formula  space group  theory  remark  result
MoCrLa2O8  C2  r²SCAN  doubtful; without LO-TO splitting  highest optical phonon frequency at Γ 891 cm^-1
ordered Sn0.2Ge0.8  C2/m  r²SCAN  -  volume per atom 25.1 A^3/atom